Simulation summary

ordered Al0.5In0.5P0.25As0.25Sb0.5 in Fmm2 by PBEsol+D3(BJ) (remark: doubtful: it includes the strain energy of another functional's geometry) → energy of mixing ΔE_mix (reference states: In4PAsSb2 and Al4PAsSb2, both in space group I-42m) 6.977 meV atom⁻¹